Formula; Space group; System; Functional; Remark; Result; expt.
scandium indium nitride (Sc4In3N7); R-3m, #166; R-3m site ordering, fraction of unlike pairs = 14%; PBE; -; electron band mass 0.37 m₀; -
ZrP2S6; Fdd2, #43; (100) in-plane biaxial strain of +2.4%; PBE; -; directionally averaged hole effective mass (harmonic mean) 1.530 m₀; -
barium bismuth lead sulfide (Ba2BiPbS6); C2/m, #12; -; r2SCAN; -; formation enthalpy -1.05 eV per atom; -
scandium titanium nitride (ScTiN2); P4/mmm, #123; -; PET-OMat-S (machine-learned potential); -; average volume per atom 10.5 Å³/atom; -
Sc2MnGeTe5; P3m1, #156; -; LDA (VWN); -; largest on-site spin moment 4.224 Bohr magnetons; -
molybdenum vanadium selenide (MoVSe4); P-6m2, #187; -; WC; -; net magnetic moment μ 0.15 Bohr magnetons per atom; -
Sr2ScS3F; I4mm, #107; at 4.5 GPa; PBE; doubtful; electron band mass 0.35 m₀; -
YTaO4; P-4m2; at 1.5 GPa; PBEsol; -; "lattice parameter a 3.549 angstrom; c 5.315 angstrom; D_calc 8.281 g/cc; average nearest-neighbor distance 2.096 angstrom; shortest Ta–X distance (X in the first shell) 2.022 angstrom; longest Ta bond length in the first coordination shell 2.265 angstrom"; YTaO4 (phase not stated) at ambient pressure: density 7.5 g/cm³ (Nb-activated phosphor)